gaseous Zr(OMe)4(NH3), name: amminetetramethoxozirconium
functional: ωB97X-D3(BJ)
largest O–Zr–O bond angle: 117 degrees

Al–Co pair (neutral atoms, isolated), in the lowest electronic state located
functional: scalar-relativistic r²SCAN
E_HOMO at R = 0.45 Å: -4.69 eV
E_HOMO at R = 0.5 Å: -4.31 eV
E_HOMO at R = 0.6 Å: -4.05 eV
E_HOMO at R = 0.7 Å: -4.30 eV
E_HOMO at R = 0.8 Å: -3.90 eV
E_HOMO at R = 0.9 Å: -3.55 eV

initially bare W(110), then modified (added F: 10.6 per nm²), recoil ejection of F from the surface, kick along the outward normal to the F atom, which has 2 F-W bonds to the surface and is outermost, 0.85 nm² cell at 0 K
functional: r²SCAN molecular dynamics
remark: not checked against measurements
estimated outward translational energy of the desorbed F atom after a recoil of 5.636 eV: 0.28 eV
estimated outward translational energy of the desorbed F atom after a recoil of 7.716 eV: 2.31 eV

gaseous HO2, name: hydroperoxyl radical
functional: binary-encounter-Bethe (BEB) theory on Hartree-Fock orbitals with an ωB97M-V threshold
remark: not checked against measurements
kiz (Maxwellian, Te = 2 eV): 1.9e-17 m³/s
kiz (Maxwellian, Te = 3 eV): 2.3e-16 m³/s
kiz (Maxwellian, Te = 5 eV): 2e-15 m³/s
kiz (Maxwellian, Te = 10 eV): 1.4e-14 m³/s

extra Cd atom in fluorosilicate glass (SiOF) with 7% F, +1 charge state, Fermi level at the middle of the gap, averaged over supercells using the most stable site in each
functional: r²SCAN
remark: not checked against measurements; the glass is a bond-switching model
insertion energy relative to bulk Cd: 1.68 eV
E_sol vs. isolated Cd atom: 0.61 eV

Ti3SiC2 MAX phase, single-crystalline, specularity parameter p = 0, average over crystal orientations
functional: RPBE + a Boltzmann size-effect model
remark: not checked against measurements; its bulk resistivity comes from a calculation that missed its lab check
electrical resistivity at T = 295 K for a square cross-section interconnect line with 5 nm width: 51.4 uOhm cm
electrical resistivity at T = 295 K for a square cross-section interconnect line with 10 nm width: 35.0 uOhm cm
electrical resistivity at T = 295 K for a square cross-section interconnect line with 20 nm width: 26.8 uOhm cm
electrical resistivity at T = 295 K for a square cross-section interconnect line with 50 nm width: 22.1 uOhm cm

reaction Rh(acac)(cod)* → Rh(CH3C(O)CHC(CH2)O)(cod)* + H* on Rh(111) precovered with 3.8 NH per nm², 1.57 nm² cell, acac: acetylacetonate, cod: 1,5-cyclooctadiene
functional: harmonic transition-state theory on optB88-vdW//rev-vdW-DF2
remark: the same calculation in rev-vdW-DF2 missed its lab check on clean surfaces' barriers; the barrier may be too high, as the path starts above the reactants' lowest state; any barrier to entering the layer is left out; may be too fast, as any rise to the separated fragments isn't counted
log10 of the unblocked reaction probability per gas-surface encounter at 300 °C (no blocking by the layer): 0.0

polar orthorhombic (Pca21) HfO2 with Al on 6.25% of the cation sites and compensating vacancies on 1.56% of the O sites, (111) film at -2% biaxial strain, one quasi-random Hf30Al2O63 cell, uniform polarization reversal with the polar and spacer layers swapping roles
functional: GGA-PBEsol
remark: the same calculation in r2SCAN+rVV10 missed its lab check; the polar phase is strongly distorted; the saddle didn't fully converge; real films switch at far lower fields
intrinsic Ec from the steepest slope of the path (forward): 4.9 MV/cm
intrinsic Ec from the steepest slope of the path (backward): 3.9 MV/cm

bromellite (BeO), vacant Be site (Va(Be)), charge -2, atom: Be with 4 O at 1.55 to 1.69 Å, 2.6 Å from the defect
functional: PBEsol ΔSCF on r²SCAN geometries
remark: such values missed their lab check, which had only other elements
Be 1s BE shift vs. pristine crystal: -1.56 eV

otherwise clean silicon (001)-2×1 surface with one phosphorus atom just beneath the site, reaction H* + H* → H2(g) (recombinative desorption) at neighbouring atoms of two dimers in one row (Si-H and Si-H), surface supercell of 2.36 nm²
functional: RPBE//r²SCAN+rVV10
remark: not checked against measurements; a bare dimer is flat rather than buckled in some state; includes a rearrangement after desorption
desorption energy E_des (gaseous product): -0.60 eV

a shorted capacitor of polar (Pca21) Hf0.5Zr0.5O2 (001) between W(110) electrodes, 8 cation planes thick, ordered alloy, bcc W strained to fit the film, single domain, polarization counted from cubic fluorite, with Si in place of all the outermost cations at its top interface, polarized away from the top interface, at the interface that the polarization points toward
functional: r²SCAN+rVV10
remark: not checked against measurements; an interface reacted
number of contacts from film Hf to electrode W, normalized by interface area: 15.1 per nm²
shortest Hf(film)–W(electrode) distance: 2.85 Å
mean interfacial bond length between film Hf and electrode W: 3.31 Å

amorphous Al2O3 surface with an OH density of 7.2 nm⁻², reaction O-H* + Ru(tmm)(CO)3 → O-Ru(CO)3(tmm·H)* (Ru(tmm)(CO)3 = tricarbonyl(trimethylenemethane)ruthenium) at a full inhibitor layer of acetic acid (bound by AcOH + OH* → C2H3O2* + H2O; 5.4 per nm²), less one molecule per cell,, 1.11 nm² periodic slab, gas held at 10 Pa
functional: transition-state theory on r²SCAN+rVV10
remark: not checked against measurements; one patch of a glass that a learned potential made; the product can fall back, so it assumes a further step that takes 1 s; the reference layer relaxed to a lower form; the slab has a lower form; with estimated vibrations
log10 of the site-normalized net reaction rate in s⁻¹ at 150 °C, with competing channels neglected: -25.5
log10 of the site-normalized net reaction rate in s⁻¹ at 250 °C, with competing channels neglected: -23.3
log10 of the site-normalized net reaction rate in s⁻¹ at 350 °C, with competing channels neglected: -21.8

a free-standing (101) film of 8 cation layers cut from polar orthorhombic (Pca21) HfO2, polar axis c, with 1 × (O²⁻ added on the positive face and O²⁻ taken off on the negative face) per 36 Å² cell
functional: r²SCAN+rVV10
remark: not checked against measurements
interlayer spacing between cation layers 1 and 2 (numbered from the positively polarized surface): 1.653 Å
interlayer spacing between cation layers 2 and 3 (numbered from the positively polarized surface): 1.821 Å
interlayer spacing between cation layers 3 and 4 (numbered from the positively polarized surface): 1.761 Å
interlayer spacing between cation layers 4 and 5 (numbered from the positively polarized surface): 1.805 Å
interlayer spacing between cation layers 5 and 6 (numbered from the positively polarized surface): 1.788 Å
interlayer spacing between cation layers 6 and 7 (numbered from the positively polarized surface): 1.840 Å

gaseous Al(iBu)3
functional: PBE0-D3(BJ)
d_Al-C (central atom-ligand bond): 1.970 Å
IAO atomic charge at the Al center: 1.08 e
Bader partial charge on the Al centre: 2.28 e

amorphous InGaZnO4 of low density (5.53 g/cm³), H atom (neighbours Zn at 1.60 Å (which has 2 O), In at 2.01 Å (5 O); nearest O at 2.81 and 2.82 Å) at an O vacancy holding one H (charge 0; as H on metal; the missing O was bonded to 2 In, 1 Ga and 1 Zn; nearest metals Zn at 1.6 Å, In at 2.1 Å, In at 2.7 Å, Ga at 3.2 Å and Zn at 3.5 Å)
functional: r²SCAN
remark: not checked against measurements; a learned potential made the glass; this form is never the stable one in HSE06
isotropic ¹H HFCC: 205 MHz
weakest principal hyperfine coupling to the hydrogen-1 nucleus: 200 MHz
principal value of A(¹H) with the second-largest magnitude: 202 MHz
A_max(¹H) (hyperfine principal value of largest magnitude): 214 MHz

Ru(0001) (clean surface), C atom (in C5H7CuO2; bonded to 3 H and C; C-C 1.51 Å) of the adsorbed product of the step Cu(acac)2 → Cu(acac)* + acac*, adsorbed at a surface density of 0.99 × 10¹⁴ per cm²
functional: RPBE ΔSCF on r²SCAN+rVV10 geometries
remark: not checked against measurements; the product may have lower forms
shift in C 1s core ionisation energy (binding energy plus adsorbate-free surface work function) relative to carbon attached to 4 H in CH4 gas: -1.17 eV

N_O substitutional defect in an Ru(0001)/amorphous Al2O3/Ru(0001) metal-insulator-metal stack, in a-Al2O3, 8.4 Å from the outermost atomic plane of the electrode at interface 1, coordinated by 3 Al, 10.5×10¹³ cm⁻²
functional: LAK
remark: one site in one model
defect charge state q at the Fermi level of the electrode: -1 e
change in the electrode's Bader electron count caused by the defect: -0.47
Bader charge of the N atom: -2.47 e

tetragonal MoSi2 (molybdenum silicide) in I4/mmm, No. 139, C11b, uniaxial tension along [100] superimposed on a constant 8 GPa hydrostatic pressure, remaining stresses relaxed, stress and strain zeroed at the hydrostatic state
functional: r²SCAN
remark: past the first instability in r2SCAN
minimum eigenvalue of the acoustic tensor at 15% tensile strain: 65.0 GPa

amorphous oxide with a metal composition of In:Ga:Zn = 5:1:3, O atom (bonded to 3 In and 1 Zn; 3.23 Å from the defect) at an O vacancy (charge 0; the missing O was bonded to 4 In; nearest metals In at 1.7 Å, In at 1.9 Å, In at 2.1 Å, In at 2.6 Å and Zn at 3.2 Å)
functional: r²SCAN
remark: such values missed their lab check; a learned potential made the glass; it may ionize in a larger cell
¹⁷O quadrupole coupling C_Q (eQV_zz/h): 2.17 MHz
asymmetry parameter η of the electric field gradient tensor: 0.45

cubic InP in F-43m, No. 216, C–S defect pair (C(P)–S(P)), charge 0, Cs symmetry, local vibrational mode: the 3rd highest of 3, mainly a stretch of In-C
functional: HSE06 at r²SCAN's lattice
vibrational wavenumber in the harmonic approximation using a cell with 64 sites and a single k point: 523 cm-1

tetragonal (P42/nmc) ZrO2 with Ce on 6.25% of the cation sites, clamped to the polar phase's (111) plane at 0% biaxial strain, in its own lowest orientation, one quasi-random Zr30Ce2O64 cell
functional: r²SCAN
remark: not checked against measurements
smallest pseudocubic lattice constant: 5.114 Å
intermediate pseudo-cubic cell parameter: 5.118 Å
maximum pseudocubic lattice parameter: 5.253 Å

complex formed between InCl3 and SiCl3 prior to the gas-phase abstraction yielding InCl2 and SiCl4, in the doublet electronic state
functional: ωB97X-D3(BJ)
relative entropy at 298 K and 1 bar (vs. separated reactants): -148.3 J/(mol K)
length of the extra indium-chlorine bond connecting the two reaction partners: 2.66 Å
Mayer bond order of the extra indium–chlorine bond connecting the two reactant fragments: 0.32
sum of Hirshfeld atomic charges Σq over the fragment from reactant 1: -0.16 e
sum of atomic spin populations over the first reactant: 0.08

gaseous FeH, name: iron monohydride
functional: ωB97M-V without VV10//ωB97X-D3(BJ)
dipole moment: 2.85 D

the gas-phase dissociative electron attachment e⁻ + InMe2(nBu) → InMe(nBu) + CH3⁻
functional: r²SCAN-D4//ωB97X-D3(BJ)
remark: not checked against measurements
thermochemical onset at 0 K: 2.55 eV

gaseous MoO(Me-amd)2⁻, anion of: bis(N,N'-dimethylacetamidinato)oxomolybdenum
functional: ωB97M-V//ωB97X-D3(BJ)
remark: the ion is at best metastable
spin multiplicity of the ground state: 2

surface reaction CHCHO* + O* ⟶ CCHO* + OH* on the Mo(321) slab
functional: harmonic transition-state theory on optB88-vdW//rev-vdW-DF2
remark: the same calculation in rev-vdW-DF2 missed its lab check on barriers
base-10 logarithm of the per-site forward rate constant in s⁻¹ at 200 °C and unit coverages: 1.0
base-10 logarithm of the per-site forward rate constant in s⁻¹ at 300 °C and unit coverages: 3.0
base-10 logarithm of the per-site forward rate constant in s⁻¹ at 400 °C and unit coverages: 4.5
300 °C reverse rate constant per site at unit coverages, log10(k/s⁻¹): 4.4

cubic intermetallic CoAl in Pm-3m, No. 221, one C atom captured by the Co monovacancy
functional: r²SCAN+rVV10 on rescaled r²SCAN geometries
remark: not checked against measurements; run without spin, though r2SCAN would give the crystal moments
log₁₀ cv for 50% C trapping at 100 °C (cv in vacancies per host atom): -7.3
log₁₀ cv for 50% C trapping at 400 °C (cv in vacancies per host atom): -4.5
log₁₀ cv for 50% C trapping at 800 °C (cv in vacancies per host atom): -3.2

gas-phase reaction HfCp2Cl2 + H2O → HfCp2Cl(OH) + HCl
functional: PBE0-D3(BJ)
remark: not checked against measurements
molar enthalpy of reaction, Δ_rH_m, at 298 K: 50.9 kJ mol⁻¹
ΔS of reaction at T = 298 K and p = 1 bar: 3 J/(mol K)

Nb on Se's site in free-standing monolayer 2H-WSe2
functional: HSE
remark: a charge is only barely stable; such values missed their lab check
charge-state transition level (0/1-) referenced to the VBM: 2.06 eV
charge-state transition level (0/1-) under the CBM: 0.02 eV
position of the 0/-1 defect transition level relative to E_vac: -3.42 eV

OH-terminated amorphous SiO2 (4.1 OH nm⁻²), surface O atom (bonded to Si, and to Si of the adsorbate; 0.3 Å below the adsorbate-free surface's top heavy atom; one of 2 alike) beside the adsorbed product of the step O-H* + O-Si(nPr)Cl2* → (O)2Si(nPr)Cl* + HCl (earlier: Si(nPr)Cl3 binds at O-H and loses Cl as HCl), adsorbed at a surface density of 0.69 × 10¹⁴ per cm²
functional: r²SCAN+rVV10
remark: one small patch, and a learned potential made the glass; the surface is metastable, as it has a lower form; the product may have lower forms
d(O–Si): 1.62 Å
substrate–adsorbate bond distance d(O–Si): 1.63 Å

tetragonal (P42/nmc) ZrO2 with In on 6.25% of the cation sites and compensating vacancies on 1.56% of the O sites, stress-free, one quasi-random Zr30In2O63 cell
functional: LDA
remark: not checked against measurements
calculated VBM–CBM gap (counting any defect levels): 3.6 eV

gaseous MoCl3(OiPr)⁺, doublet, cation of: trichloro(isopropoxo)molybdenum
functional: ωB97X-D3(BJ)
distance from the Mo centre to the nearest ligand Cl atom: 2.173 Å
longest centre–ligand distance r_max(Mo–Cl): 2.185 Å
Mo-O internuclear distance: 1.741 Å
minimum Cl-Mo-Cl angle: 102 degrees
largest Cl–Mo–Cl bond angle: 110 degrees
smallest ∠(Cl–Mo–O): 106 degrees